Computed values

Cr2NbHf2C5 in R3m, neutral point defect V_Hf (site 2 of 2), 40 atoms per supercell; PBEsol+DMFT; largest lasting moment of a d shell in the paramagnet 1.367 μB; largest instantaneous moment of a d shell 2.276 μB
Zn4CdMgO6 in C2/m; PBEsol; energy of formation -1.54 eV/atom
W2OsTe4 in P-1; HSE06; volume 25.6 Å³/atom
Ga3AlSi2O10 in Cm; PBEsol; static permittivity 19.1